DFT results

| formula | symmetry | theory | result |
|---|---|---|---|
| Y2ScFe6Os3B6 | C222 | DFT (r2SCAN) | density 9.28 g/cm³; energy above competing phases 84 meV/atom; cohesive energy 6.01 eV/atom; states at Fermi level 0.42 per eV per atom |
| monoclinic YSnVS5 (yttrium tin vanadium sulfide) | P2_1/m, no. 11 | r²SCAN+rVV10 | density 4.22 g/cm³; energy above competing phases 119 meV/atom; cohesive energy 4.74 eV/atom; states at Fermi level 0.23 per eV per atom |
| hexagonal ordered Co5Ge1.5Si1.5 | P-62m, no. 189 | DFT (r2SCAN) | density 8.03 g/cm³; cohesive energy 4.67 eV/atom; states at Fermi level 0.517 per eV per atom |
| Mo2CoNiPt3 | P63/mmc | DFT (r2SCAN) | density 14.55 g/cm³; energy above competing phases 250 meV/atom; cohesive energy 5.41 eV/atom; states at Fermi level 0.60 per eV per atom |